When a Mg self-interstitial in BaMgTe₂ in Pnma is calculated with r²SCAN+rVV10 with HSE06 band edges (remark: further charges may be stable), the number of unpaired spins in charge state +2 is 0.00 and the number of unpaired spins in charge state +1 is 1.

We ran r²SCAN+rVV10 with HSE06 band edges on F on Te's site in InSiTe3 in P-31m (remark: further charges may be stable) and found that its (1+/0) donor level above the valence band is 0.94 eV and its (1+/0) donor level below the conduction band is 0.02 eV.

We ran r2SCAN on a (101̄0)-oriented Sr₃Mn₂WO₉ surface in P3̄m1 (top layer a half layer of O, then SrMnO, 2 O and SrWO) and found that its E_vac − EF is 3.97 eV.

We ran r2SCAN on a (110)-oriented rutile germanium(IV) oxide surface (top layer O, then Ge₂O₂, from the bulk band edges) and found that its ionization potential (IP) is 8.45 eV.

When a (001)-oriented Ba₂PdO₃ surface in Immm (top layer O, then Ba, from the bulk band edges) is calculated with r2SCAN, the E_vac − E_CBM is 2.07 eV.

We ran HSE06 on Mnᵢ diffusion in polar orthorhombic hafnium(IV) oxide (charge state 0, unpaired electrons: 1) (remark: If the spin changes on the way, to 3 unpaired electrons, the barrier in r2SCAN could be as low as 1.61 eV; If the spin changes on the way, to 3 unpaired electrons, the barrier in HSE06 could be as low as 1.47 eV) and found that its Em along [0 0 1] is 2.28 eV.

When a (111)-oriented CsCl-type ScMg surface (top layer a half layer of Sc, then Mg) is calculated with r2SCAN, the scalar surface stress ½ Tr f (positive if tensile) is 0.3 N/m.

We ran HSE06 on W on the Al site in α-aluminum(III) oxide in R3̄c and found that its (3+/2+) triple donor level above the valence band is 2.18 eV, its (3+/2+) triple donor level below the conduction band is 5.91 eV, its (1+/0) donor level above the valence band is 4.17 eV, its (1+/0) donor level below the conduction band is 3.92 eV, its (0/1-) acceptor level above the valence band is 7.10 eV and its (0/1-) acceptor level below the conduction band is 0.99 eV.

When Nb₅Ge₃B in P6₃/mcm is calculated with r2SCAN, the dNN(Nb–B) is 2.31 Å, the distance between nearest niobium atoms is 2.66 Å and the dNN(Nb–Ge) is 2.71 Å.

We ran r²SCAN+rVV10 with HSE06 band edges on I on the Te site in ZrGeTe₄ in Cmc2₁ (site 4a at 0 0.22 0.42) and found that its (1+/0) donor level above the valence band is 0.72 eV and its (1+/0) donor level below the conduction band is 0.02 eV.

We ran r²SCAN+rVV10 on Na₅H₂₉I₂O₂₄ in P1̄ and found that its exfoliation energy E_exf with the layer frozen at its bulk geometry is 42.7 meV Å⁻², its d_interlayer (bulk) is 4.97 Å and its minimum interatomic separation between neighbouring layers is 1.74 Å.

When a (213̄4)-oriented TiNb₃O₆ surface in R3̄ (top layer TiNb₃O₆, then TiNb₃O₆) is calculated with r²SCAN+U, the vertical relaxation of surface titanium (negative towards the centre of the slab) is -0.26 Å.

We ran r2SCAN on a (110)-oriented Ti₂Co₆B surface in Fm3̄m (top layer 2 Co, then Ti₂Co₂B) and found that its vertical relaxation of surface cobalt (negative towards the centre of the slab) is -0.15 Å.

When the (001) surface of RbH2PO2 in Pnma (ending in 2 H over Rb, from the bulk band edges) is calculated with HSE06, the ionization potential (IP) is 6.56 eV.

When a (110)-oriented pyrochlore yttrium hafnate surface (top layer a half layer of O, then a half layer of YHf, a half layer of O and YHfO₃, from the bulk band edges) is calculated with HSE06, the ionization potential (IP) is 6.64 eV.

We ran r2SCAN on cubic spinel zinc gallium oxide and found that its volume is 10.3 Å3/atom.